- CdNaBSe3 (P-1, triclinic): r2SCANh heat of formation -0.64 eV atom⁻¹
- Au3Cs (R-3m, rhombohedral): rev-vdW-DF2 heat of formation -0.22 eV atom⁻¹
- Al4RuCaAs2 (R-3m, rhombohedral): DFT-r2SCAN heat of formation -0.73 eV atom⁻¹
- Ge4Te3Se (R3m): r2SCAN+rVV10 heat of formation -0.10 eV atom⁻¹
- TiCs2Te3 (Cmcm, orthorhombic): r2SCAN+rVV10 heat of formation -1.15 eV atom⁻¹
- InY2Te4 (P-3m1, trigonal), NM calculation: vdW-DF3-opt2 heat of formation -1.01 eV atom⁻¹
- KCuO2 (Cmcm): r2SCAN+U heat of formation -1.06 eV atom⁻¹
- Ca3B2O6 (R-3c, rhombohedral): DFT-r2SCAN heat of formation -3.15 eV atom⁻¹ [expt.: formation enthalpy = -3429.1 kJ/mol (298 K)]